DFT results

[r2SCAN with semicore states] am-InGaZnO4, O atom (bonded to 2 In, 1 Ga and 1 Zn at 1.96 to 2.18 Å), defect-free, quenched sample 7 (remark: such values missed their lab check; a learned potential made the glass): quadrupole coupling C_Q of ¹⁷O = -2.27 MHz
[HSE06 on r2SCAN geometries] amorphous In-Ga-Zn oxide (In:Ga:Zn = 2:1:2), O atom (bonded to 3 In and 1 Ga at 1.92 to 2.45 Å), defect-free, quenched sample 1 (remark: such values missed their lab check; a learned potential made the glass): quadrupole coupling C_Q of ¹⁷O = 3.24 MHz